Within GGA-PBEsol, ZrMoS4 (Pmmn) is found to have a density of states within about 0.4 eV of the Fermi level of 0.572 states/eV per atom.
Within r2SCAN+SOC, a neutral Ta vacancy (next to 4 Ge, 2 Si and 6 Ta) in Ta2SiGe (Pmm2) (32-atom cell) is found to have a density of states within about 0.4 eV of the Fermi level of 0.455 states/eV per atom.
Within GGA-PBEsol, rock-salt ZnTe (Fm-3m) (remark: doubtful) is found to have a density of states within about 0.4 eV of the Fermi level of 0.429 states/eV per atom.
Within MS2, ScFeRh (Imma, #74) is found to have a density of states within about 0.4 eV of the Fermi level of 0.741 states/eV per atom, a spin polarisation near the Fermi level of -7.18 % and a largest spin moment on one atom of 2.450 μB.
Within r²SCAN, FeCo₅ (Cm, #8) is found to have a density of states within about 0.4 eV of the Fermi level of 0.861 states/eV per atom, a spin polarisation near the Fermi level of -70.93 % and a largest spin moment on one atom of 2.739 μB.
Within GGA-PBEsol, a Ba_In (q = 0) center in BaIn₂SiGe (I4mm, #107) (25 atoms per supercell) is found to have a density of states within about 0.4 eV of the Fermi level of 0.423 states/eV per atom.
W (Pm3̄n, #223) was studied in GGA-PBE, where its density of states within about 0.4 eV of the Fermi level equals 0.442 states/eV per atom.
A Sb_S center (next to 3 W) in WNbS₂Se₂ (P3m1, #156) (substituted fraction x = 1/8) was studied in DFT-LDA, where its density of states within about 0.4 eV of the Fermi level equals 0.491 states/eV per atom.